DFT results

[HSE] YAlScGaN4 [#8] (remark: doubtful: it includes the strain energy of another functional's geometry): Y2ScGaN4–Al2ScGaN4 mixing energy (Cm endmembers as reference) = 76.50 meV per atom